DFT results

Compound & System & Functional & Remark & Result \\
\hline
a-Si$_{3}$N$_{4}$ slab terminated by NH$_{2}$ (4.3 nm⁻²) and NH (4.3 nm⁻²) & reaction MoO2Br2 → MoO2Br2* (in which the surface's Si-N bond parts) at a full inhibitor layer of acetic acid (bound by AcOH + NH2* → C2H3O2* + NH3; 4.3 per nm²), less one molecule per cell,, in-plane cell area 1.16 nm², pressure of the gas 10 Pa & transition-state theory on rev-vdW-DF2//r2SCAN+rVV10 & not checked against measurements; its edge-sharing tetrahedra may be unusually reactive; one patch of a glass that a learned potential made; the slab has a lower form; with estimated vibrations & log10 of the rate constant from the adsorbed state in s⁻¹ at 400 °C 4.5 \\
amorphous SiO2 with 4.1 OH per nm² & reaction O-H* + Hf(MeCp)2Me(OMe) → O-Hf(MeCp)2Me* + MeOH (Hf(MeCp)2Me(OMe) = methoxo(methyl)bis(methylcyclopentadienyl)hafnium) at a full inhibitor layer of butylphosphonic acid (bound by BuPO3H2 + OH* → PC4H10O3* + H2O; 3.4 per nm²), 1.45 nm² cell, gas at 10 Pa & transition-state theory on optB88-vdW//r2SCAN+rVV10 & not checked against measurements; a higher saddle may lie on the way; a spectator ligand has slipped on or left its metal; an unconfirmed saddle; one patch of a glass that a learned potential made; the slab has a lower form; with estimated vibrations & log10 of the rate constant from the adsorbed state in s⁻¹ at 250 °C -21.4 \\
amorphous HfO$_{2}$ surface with an OH density of 6.7 nm⁻² & reaction O-H* + HfCp2Cl2 → O-Hf(C5H5)2Cl* + HCl (HfCp2Cl2 = dichlorobis(cyclopentadienyl)hafnium) at a full inhibitor layer of acetylacetone (enol) (bound by Hacac + OH* → C5H7O2* + H2O; 3.3 per nm²), less one molecule per cell,, in-plane cell area 1.19 nm², pressure of the gas 10 Pa & transition-state theory on HSE06-D3(BJ)//r2SCAN+rVV10 & not checked against measurements; a higher saddle may lie on the way; from a constrained structure, not a true saddle; one patch of a glass that a learned potential made; the true top may be higher; with estimated vibrations & log10 of the rate constant from the adsorbed state in s⁻¹ at 250 °C -17.0 \\
amorphous Al2O3 with 7.2 OH per nm² & reaction O-H* + Ru(C6H6)(chd) → O-Ru(chd)(C6H6·H)* (Ru(C6H6)(chd) = (benzene)(1,3-cyclohexadiene)ruthenium), 1.11 nm² cell, gas at 10 Pa & transition-state theory on ωB97M-V//r2SCAN+rVV10 & r2SCAN+rVV10 missed its lab check on sticking probabilities; a lower path may exist; includes a surface proton's move; one patch of a glass that a learned potential made; the slab has a lower form; with estimated vibrations & log10 of the rate constant from the adsorbed state in s⁻¹ at 250 °C -11.9 \\
W (110), bare & reaction Mo(NtBu)2(NMe2)2 → Mo(NtBu)2(NMe2)* + NMe2* (Mo(NtBu)2(NMe2)2 = bis(tert-butylimido)bis(dimethylamido)molybdenum) at a full inhibitor layer of butanal (bound by butanal → C4H7O* + ½ H2; 4.0 per nm²), in-plane cell area 1.48 nm², pressure of the gas 10 Pa & transition-state theory on rev-vdW-DF2//r2SCAN+rVV10 & not checked against measurements; a structure isn't fully relaxed; from a constrained structure, not a true saddle; the inhibitors move aside, over an unknown barrier; with estimated vibrations & log10 of the rate constant from the adsorbed state in s⁻¹ at 250 °C -35.4 \\
bare Ru(0001) & reaction [C6H15O3Si]* + HfCl4 → Cl* + [C6H15O3Si]HfCl3* at a full inhibitor layer of trimethoxy(propyl)silane (bound by Si(nPr)(OMe)3 → SiC6H15O3* + ½ H2; 1.9 per nm²), 1.57 nm² cell, gas at 10 Pa & transition-state theory on rev-vdW-DF2//r2SCAN+rVV10 & not checked against measurements; from a constrained structure, not a true saddle; with estimated vibrations & log10 of the rate constant from the adsorbed state in s⁻¹ at 250 °C 7.4 \\